| formula | symmetry | system | method | theoretical direct gap E<sub>g</sub>,dir [eV] |
|---|---|---|---|---|
| TlAuCl<sub>4</sub> | C2/m | at the lattice parameters of AuTlBr<sub>4</sub> | rev-vdW-DF2 | 1.489 |
| Ga<sub>3</sub>InP<sub>4</sub> | P3m1 | - | DD-RSH-CAM | 1.695 |